At the r2SCAN level, Ru (space group P63/mmc) (in compression along [0001], other stresses relaxed) shows a minimum Ru–Ru distance at maximum stress among atoms that are neighbors in the unstrained crystal of 2.48 Å and a maximum Ru-Ru distance at maximum stress among pairs that are neighbors at zero strain of 2.89 Å.